- VNiRh6 in I4/mmm: DFT-r2SCAN mean Bader charge (V) 1.29 e, mean Bader charge (Ni) -0.08 e, mean Bader charge (Rh) -0.20 e
- cubic Sr$_2$InRuO$_6$ in Fm-3m: DFT-r2SCAN mean Bader charge (Sr) 1.65 e, mean Bader charge (In) 2.03 e, mean Bader charge (Ru) 2.17 e, mean Bader charge (O) -1.25 e